Computed values

DFT-PBE run on Sn2Pb2S2TeSe [Pmm2, #25], 2 + 2 superlattice finished: mean separation ⟨d⟩ between selenium and its 6 closest neighbors = 3.061 angstrom